Calculated properties

LAK on r²SCAN geometries run on low-density amorphous InGaZnO4 (5.53 g/cm³), O atom (bonded to 1 In, 1 Ga and 2 Zn; 3.21 Å from the defect) at an O vacancy holding one H (charge +1; as H on metal; the missing O was bonded to 3 Ga and 1 Zn; nearest metals Ga at 2.1 Å, Zn at 2.2 Å, Ga at 2.4 Å, Ga at 2.5 Å and Ga at 3.1 Å) (remark: such values missed their lab check; a learned potential made the glass; the structure isn't a minimum in HSE06) finished: nuclear quadrupole coupling constant C_Q of ¹⁷O = 2.00 MHz